{"compound": "clean Si(100) surface with the p(2×2) buckled-dimer reconstruction", "system": "one impact of a neutral 35 eV Ar atom, θi = 0° from the normal, aim point 0.1 Å off the topmost Si, impact parameter b = 0.10 Å (top Si) and 1.82 Å (Si, 1.4 Å deep), T_slab = 0 K", "method": "r2SCAN molecular dynamics", "remark": "one trajectory, not a mean", "depth of the lowest point of the Ar trajectory below the topmost target atom (negative above it) [Å]": 0.31, "minimum over time of the distance from the projectile to the nearest Si atom [Å]": 1.44, "largest kinetic energy acquired by a recoiling Si atom of the target [eV]": 28.23}
{"compound": "graphite cut parallel to the (0001) plane", "system": "one impact of a neutral 66 eV Ar atom, incident along the normal, on a line that passes 0.70 Å from C at the top and 0.72 Å from C at the top, slab at 0 K", "method": "r2SCAN molecular dynamics", "remark": "one trajectory, not a mean", "depth of the lowest point of the Ar trajectory below the topmost target atom (negative above it) [Å]": 2.63, "minimum over time of the distance from the projectile to the nearest C atom [Å]": 1.33, "largest kinetic energy acquired by a recoiling C atom of the target [eV]": 11.51}